According to DFT-HSE06, an Ag$_{3}$MnS$_{4}$(100) slab in I$\bar{4}$2m (11.2 Å thin film) has an electronic DOS in a window of about ±0.2 eV centered on the Fermi energy of 0.200 states/eV per atom, a spin polarization ratio near the Fermi energy of 99.34 % and a largest single-site spin moment (m$_{max}$) of 3.441 μ_B.